At the LAK level, Ba2SrAl2SnO9 (P-3m1) (remark: doubtful: it includes the strain energy of another functional's geometry) shows a mixing energy relative to Sr3Al2SnO9 and Ba3Al2SnO9 in the P-3m1 structure of 3.264 meV atom⁻¹.